First-principles data

homogeneous gas-phase protolytic reaction between SiBr4 and (CH3)2NNH2 producing SiBr3NHN(CH3)2 and HBr by CCSD(T)//ωB97X-D3(BJ) -> enthalpy change of the reaction at 298 K -2.7 kJ mol⁻¹
the reaction CHCHCH* → C2H2* + CH* on Rh(100) by harmonic transition-state theory on RPBE//rev-vdW-DF2 -> log10 of the forward rate constant in s⁻¹ at 200 °C 3.7, log10 of the forward rate constant in s⁻¹ at 300 °C 5.4, log10 of the forward rate constant in s⁻¹ at 400 °C 6.6, log10 of the reverse reaction rate per site in s⁻¹ at unit coverages and 300 °C -1.1